SnHfPbBaO₆ (I4̄) / DFT (PBE) (remark: doubtful: the cell and its end members may not have kept one structure) / mixing energy relative to BaPbHf₂O₆ and BaPbSn₂O₆ in the I4̄2m structure: -17.07 meV per atom